crystal	space group	case	functional	result
diamond cubic Si	Fd-3m	vacancy of Si next to interstitial O, charge -1, spin 1/2, about C2v symmetry	HSE	net spin on all the O atoms 0.03 electrons; net spin on all the Si atoms 0.97 electrons
α-quartz SiO2	-	V_O–P_Si complex, q = 0, S = 1/2, approximately C1 symmetry	HSE	net spin on all the O atoms 0.28 electrons; net spin on all the P atoms 0.28 electrons; net spin on all the Si atoms 0.43 electrons